We ran SevenNet-l3i5 (machine-learned potential) on Nb2TiTa2C5 in R3m and found that its formation energy is -0.66 eV/atom.
When Ga2Mg2O2Se3 in P-3m1 is calculated with HSE06+D3(BJ), the computed band gap is 1.07 eV.
We ran mBEEF on VTiMnSe4 in Cm (parallel spin configuration) and found that its density of states within about 0.4 eV of the Fermi level is 0.499 states/eV per atom, its spin polarisation near the Fermi level is 11.70 % and its largest spin moment on one atom is 4.029 μB.
When Hg3ZnSe2Te2 in R3m is calculated with PET-OMat-S (machine-learned potential), the volume is 32.0 Å³/atom.
We ran DFT-PBEsol on CoPtSi4 in P4/mmm and found that its density of states within about 0.2 eV of the Fermi level is 0.204 states/eV per atom.
When Na2Li2TiS2O2 in C2/m (at 4 GPa) is calculated with hybrid DFT (HSE06), the onset of strong absorption (10 per μm) is 2.676 eV, the reflectance at 589 nm is 21.94 %, the refractive index at 589 nm is 2.734, the extinction coefficient at 589 nm is 0.262, the refractive index at 193 nm is 1.844 and the extinction coefficient at 193 nm is 0.756.
We ran DFT (r2SCAN) on SnFeTl2Te4 in I-42m and found that its largest spin moment on one atom is 3.391 μB.
We ran HSE06+BSE on ZrO2 in P42/nmc and found that its refractive index at 589 nm with excitons is 2.353. Experimentally, ZrO2 (tetragonal, P42/nmc) has a refractive index of 2.05 (film, visible region, approximate).
We ran HSE12s on GaInAs2 in Pmc21 and found that its computed band gap is 0.83 eV. As measured, Ga0.5In0.5As (alloy, F-43m) has a band gap of 0.81 eV.
When Lu2N in P63mc is calculated with DFT (r2SCAN), the formation energy is -1.28 eV/atom.
We ran EAM (force field) on σ-Ta2Al in P42/mnm (+1% uniaxial strain along [100], other dimensions held) and found that its energy relative to the unstrained cell is 1.261 meV/atom and its uniaxial stress, positive in tension is 2.207 GPa.
We ran mBEEF on Pd2BaTe4 in P21/m and found that its computed smallest direct gap is 0.556 eV.
We ran MACE-MPA-0 (machine-learned potential) on TbNaS2 in R-3m and found that its volume is 23.4 Å³/atom.
We ran DFT (r2SCAN) on W2HfSi2C5 in R3m (remark: doubtful: the average over energy may be far from the value at the Fermi level itself, and can even change the other way) and found that its density of states within about 0.2 eV of the Fermi level is 0.317 states/eV per atom.
When A15 Nb3Al in Pm-3n is calculated with r2SCAN+SOC, the volume is 17.4 Å³/atom.
When Ga3PAsSb in P3m1 is calculated with DFT-PBEsol, the formation energy is -0.22 eV/atom.